| Crystal | Case | Functional | Remark | Energy of molecular adsorption, with negative values meaning bound [eV] |
|---|---|---|---|---|
| amorphous HfO2 with 6.7×10¹⁴ OH/cm² | 1,2-ethanedithiol adsorbed, 1.19 nm² cell | rev-vdW-DF2//r2SCAN+rVV10 | not checked against measurements; one patch of a glass that a learned potential made | -1.08 |
| bare tungsten(110) | tetrakis(dimethylamido)zirconium adsorbed on a full inhibitor layer of aniline (bound by aniline → C6H6N* + ½ H2; 2.0 per nm²), less one molecule per cell,, 1.48 nm² cell | r2SCAN+rVV10 | not checked against measurements | -2.67 |
| β-Si3N4(0001) with 6.0 OH and 6.0 NH per nm² | bis(tert-butylimido)bis(dimethylamido)molybdenum adsorbed, 1.50 nm² cell | ωB97M-V//r2SCAN+rVV10 | not checked against measurements; the slab has a lower form | -1.11 |
| Si(100)-(2×1), with one H on each dimer atom | bis(cyclopentadienyl)dimethylhafnium adsorbed, 1.18 nm² cell | optB88-vdW//r2SCAN+rVV10 | not checked against measurements | -0.71 |